First-principles data

PBEsol predicts that Pd_Mo at the 1/2⟨111⟩ edge dislocation in Mo (No. 229) (b = 1/2⟨111⟩, line direction ⟨112⟩, slip plane (110), defect spacing of 7.7 Å along the line) has a shortest interatomic distance to Pd in the bulk crystal of 2.76 Å and a Löwdin atomic charge on Pd (bulk) of 0.27 e.